Crystal, Symmetry, System, Method, Remark, net spin magnetic moment per cell [μB], Maximum atom-resolved spin moment [μB]
Cr2AgS4, I4_1/amd, "Hg_{Ag} defect, 1 out of 4", HSEsol, -, 21.73, 3.024
RbMg4Sb3, R-3m, "In substituting for Mg (4-fold site), 1 in 16", LAK, "doubtful: the moment doesn't fit the electron count, so bands are partly filled on this k-mesh", 0.556, 0.104
pyrite-type GeN2, Pa-3, "Ag_{Ge} defect, 1 out of 16", mTASK, -, 1, 0.296
chalcopyrite AgAlS2, I-42d, "Rh substituting for Al, 1 in 8", OFR2, -, 2, 1.079
Ga7P3As3Sb, Cm, "v_{Ga}^{×} defect (site 6 of 7), periodic cell with 42 atoms", DFT-HSE06, doubtful, 1, 0.314
Bi2S3O12, C2/c, "P_{O} defect (site 3 of 6), 1 out of 24", DFT (LDA), -, 1, 0.743
Cs2PtCl4, P4/mmm, "v_{Cl}^{×} defect, periodic cell with 28 atoms", DFT-PBEsol, -, 1, 0.472
CsNa2H3, Immm, "Pb_{Na} defect, 1 out of 18", DFT-r2SCAN, -, 1, 0.068